DFT results

NaBaScWO$_6$ (F$\bar{4}$3m) | MS1 | E$_{form}$: -2.80 eV atom⁻¹
MgLu$_2$SiO$_6$ (I4/m) | WC (remark: doubtful: it includes the strain energy of another functional's geometry) | E$_{form}$: -3.21 eV atom⁻¹